First-principles data

At the r2SCAN+D3(BJ)-ATM level, CdZn2STe2 (I-4m2) shows an E_f of -0.62 eV per atom.

According to WC, B₁₂C₂LiNa (Pm) (remark: doubtful: it includes the strain energy of another functional's geometry) has an E_f of -0.16 eV per atom.

According to r2SCAN+SOC, Rb4KI5 (I4/mmm) (remark: doubtful: it includes the strain energy of another functional's geometry) has an E_f of -1.83 eV per atom.

According to r²SCAN, CCrMoN (P3m1) has an E_f of -0.25 eV per atom.

At the PET-OMat-S (machine-learned potential) level, Al₄Co₂PtRu (I4/mmm) shows an E_f of -0.73 eV per atom.

According to HSE06, FePt3Ni4 (Immm) (remark: doubtful: it includes the strain energy of another functional's geometry) has an E_f of -0.35 eV per atom.

At the r²SCAN level, HgPbS₃Zn (C2) shows an E_f of -0.50 eV per atom.

At the LDA level, β-MgMoO₄ (remark: doubtful: it includes the strain energy of another functional's geometry) shows an E_f of -2.42 eV per atom. Experimentally, it has a formation enthalpy of -329.9 kcal/mol (298 K).

According to HSE06, La3NiInS7 (P63) (remark: not the ground state; doubtful: it includes the strain energy of another functional's geometry) has an E_f of -1.80 eV per atom.

According to HSE06, Ru₁₂W (Im3̄) (remark: doubtful: it includes the strain energy of another functional's geometry) has an E_f of 0.28 eV per atom.

At the LDA level, Sr2N2Cl (C2/c) (remark: doubtful: it includes the strain energy of another functional's geometry) shows an E_f of -1.73 eV per atom.

At the r²SCAN level, Ag₁₂AlGa₅ (P6̄2m) shows an E_f of -0.02 eV per atom.

At the revTPSS level, La3BiIn4O12 (Pm) (remark: doubtful: it includes the strain energy of another functional's geometry) shows an E_f of -2.26 eV per atom.

At the PET-MAD-S 1.6+D3(BJ) (machine-learned potential) level, CN₂Zn (R3̄m) shows an E_f of -0.19 eV per atom.

At the r²SCAN level, GaSc₂Se₆Y₃ (Cm) shows an E_f of -1.70 eV per atom.

At the GGA-PBEsol level, CoGe₃Ni₂PdZr₂ (Amm2) shows an E_f of -0.66 eV per atom.

At the r²SCAN level, AlBa₂LiS₄ (P2₁/m) shows an E_f of -2.01 eV per atom.

At the LDA level, SeTe₇Zn₈ (Pmm2) (remark: doubtful: it includes the strain energy of another functional's geometry) shows an E_f of -0.28 eV per atom.

At the r²SCAN level, AuAg2S2 (I4/mmm) shows an E_f of -0.12 eV per atom.

According to LDA, Ge₂Hf₂Ni (C2/m) (remark: doubtful: it includes the strain energy of another functional's geometry) has an E_f of -0.76 eV per atom.

At the r²SCAN level, Ti2Au2C (R-3m) shows an E_f of -0.65 eV per atom.

According to rVV10, TaNb5C3Se6 (Cm) has an E_f of -0.76 eV per atom.

According to vdW-DF, Al₂O₉SnSr₃ (P3̄m1) (remark: doubtful: it includes the strain energy of another functional's geometry) has an E_f of -2.77 eV per atom.

According to r2SCAN+SOC, Nb₃Rh (Fm3̄m) has an E_f of -0.24 eV per atom.

At the r²SCAN level, AsPt₂SnSr (P2₁/m) shows an E_f of -0.85 eV per atom.

According to PET-MAD-S 1.6 (machine-learned potential), B4PAsSb2 (R3m) has an E_f of 0.11 eV per atom.

At the r²SCAN level, a sheet of WMo4S4Se6 (Cm) (1 layer) (remark: doubtful: it includes the strain energy of another functional's geometry) shows an E_f of -0.81 eV per atom.

According to PET-OMat-S (machine-learned potential), ScHf4N4 (I4/m) has an E_f of -1.68 eV per atom.

According to r2SCAN+D4+SOC, Lu₄S₃Se (Pm3̄m) (remark: doubtful: it includes the strain energy of another functional's geometry) has an E_f of -2.06 eV per atom.

According to PET-MAD-S 1.6 (machine-learned potential), SSc₄ (R3̄m) has an E_f of -0.79 eV per atom.

At the PET-OMat-S (machine-learned potential) level, Ag₆MnPt₂ (Immm) shows an E_f of 0.01 eV per atom.

According to SCAN, AlCuHg₂S₄ (I4̄) (remark: doubtful: it includes the strain energy of another functional's geometry) has an E_f of -0.61 eV per atom.